DFT results

Formula & Symmetry & System & experiment & Method & Remark & Result \\
\hline
magnesium cadmium mercury sulfide MgCdHgS$_3$ & Cm & - & - & M06-2X & - & calculated minimum direct energy gap 4.376 eV \\
MgGaAlSeSTe2 & P1 & +1.5% biaxial strain in the (010) plane, other dimensions held & - & r2SCAN+D4 & - & calculated minimum direct energy gap 2.329 eV \\
yttrium scandium indium nitride YScIn$_2$N$_4$ & R$\bar{3}$m & - & - & HSE & - & calculated minimum direct energy gap 3.126 eV \\
tin mercury sulfide SnHgS$_2$ & P3m1 & +1% uniaxial strain along [11-20] & - & B3LYP & - & calculated minimum direct energy gap 1.866 eV \\
RbLiMgS2 & I-4m2 & on the lattice of CsLiMgS2 & - & CAM-B3LYP & - & calculated minimum direct energy gap 7.096 eV \\
3R-InSe & - & -2% uniaxial strain along [1-100] & unstrained InSe (rhombohedral, R3m): smallest direct gap = 1.35 eV & evGW@r2SCAN & - & calculated minimum direct energy gap 1.683 eV \\
CsRbCaBrI$_3$ & Imm2 & - & - & HSE & - & calculated minimum direct energy gap 4.938 eV \\
V2MoO8 & Cmm2 & +2% biaxial strain in the (001) plane, other dimensions held & - & GGA-PBEsol & - & calculated minimum direct energy gap 1.198 eV \\
silver gallium aluminum telluride AgGa$_4$AlTe$_8$ & P$\bar{4}$2m & - & - & HISS+SOC & - & calculated minimum direct energy gap 1.160 eV; hole conductivity effective mass (directional harmonic mean) 0.262 mₑ \\
gallium aluminum nitride GaAlN$_2$ & I$\bar{4}$2d & - & - & mTASK & - & calculated minimum direct energy gap 4.189 eV \\
Cu$_2$HgSnSTe$_3$ & Cm & at 3 GPa & - & HSE & doubtful & calculated minimum direct energy gap 0.571 eV \\
CsRbScInO$_4$ & P2/m & on the lattice of CsRbTlInO4 & - & DD-RSH-CAM & - & calculated minimum direct energy gap 5.205 eV \\